Computed values

Q: What does r2SCAN give for Mg15Al (space group P-6m2)?
A: The d_NN(Mg–Al) is 3.09 angstrom and the Mg–Mg nearest-neighbor distance is 3.11 angstrom.

Task: estimate the r2SCAN result for TiMoSi4 (space group C2/m).
Answer: d_NN(Mo–Si) 2.61 angstrom, Si–Si nearest-neighbor distance 2.61 angstrom and d_NN(Ti–Si) 2.64 angstrom

Task: estimate the r2SCAN+rVV10 result for Sn2PaLiS5 (space group Cmc2_1).
Answer: d_NN(Li–S) 2.39 angstrom, d_NN(Pa–S) 2.62 angstrom and d_NN(Sn–S) 2.62 angstrom

Task: estimate the r2SCAN+rVV10 result for C22H24S2 (space group P-1).
Answer: d_NN(C–H) 1.08 angstrom, C–C nearest-neighbor distance 1.38 angstrom and d_NN(C–S) 1.73 angstrom

Q: What does r2SCAN give for LaPd2Zn (space group R-3m)?
A: The d_NN(Pd–Zn) is 2.61 angstrom and the d_NN(La–Pd) is 3.08 angstrom.

Q: What does r2SCAN+U give for CrCdF5 (space group C2/c)?
A: The d_NN(Cr–F) is 1.88 angstrom and the d_NN(Cd–F) is 2.15 angstrom.

Task: estimate the r2SCAN result for Ir3ScBa4O12 (space group R-3m).
Answer: d_NN(Ir–O) 1.96 angstrom, d_NN(Sc–O) 2.09 angstrom and d_NN(Ba–O) 2.87 angstrom

Task: estimate the r2SCAN+U result for Al2CuO4 (space group Cm).
Answer: d_NN(Al–O) 1.77 angstrom and d_NN(Cu–O) 1.84 angstrom

Task: estimate the r2SCAN result for Hg11K3 (space group Immm).
Answer: Hg–Hg nearest-neighbor distance 2.96 angstrom and d_NN(K–Hg) 3.54 angstrom

Task: estimate the r2SCAN result for Au6ScY5 (space group Immm).
Answer: d_NN(Sc–Au) 2.95 angstrom and d_NN(Y–Au) 3.03 angstrom

Q: What does r2SCAN give for Pd3Ca2Li (space group R-3m)?
A: The d_NN(Li–Pd) is 2.62 angstrom and the d_NN(Ca–Pd) is 3.03 angstrom.

Task: estimate the r2SCAN result for AuTi3C (space group Cmcm).
Answer: d_NN(Ti–C) 2.11 angstrom and d_NN(Ti–Au) 2.72 angstrom

Q: What does r2SCAN give for GaAg2TlS4 (space group I-4)?
A: The d_NN(Ga–S) is 2.29 angstrom, the d_NN(Ag–S) is 2.54 angstrom and the d_NN(Tl–S) is 2.56 angstrom.

Task: estimate the r2SCAN result for Al4Ir5Mo (space group P4/mmm).
Answer: d_NN(Ir–Al) 2.56 angstrom and d_NN(Mo–Ir) 2.78 angstrom

Task: estimate the r2SCAN+U result for MnCd2CeO6 (space group P2_1/c).
Answer: d_NN(Mn–O) 1.90 angstrom, d_NN(Ce–O) 2.20 angstrom and d_NN(Cd–O) 2.26 angstrom

Q: What does r2SCAN+U give for CsW2O6 (space group I41/amd)?
A: The d_NN(W–O) is 1.93 angstrom and the d_NN(Cs–O) is 3.25 angstrom.